Task: estimate the r2SCAN with half a core hole result for an O atom (neighbours Ga at 1.94 Å (which has 5 O), In at 2.08 Å (5 O), In at 2.20 Å (6 O), In at 2.24 Å (6 O)) in amorphous InGaZnO4 (cooled at 3 K/ps) (defect-free, quenched sample 4, 1 eV broadening, energy scale calibrated to ZnO's measured peak) (remark: such values missed their lab check; a learned potential made the glass).
Answer: onset of the O K-edge absorption (where the cross-section reaches 0.25 Mb) 531.85 eV, centroid of the O K-edge absorption (over 528 to 548 eV) 538.84 eV, peak energy of the O K-edge absorption (1st of 2 peaks) 534.7 eV and peak energy of the O K-edge absorption (2nd of 2 peaks) 540.2 eV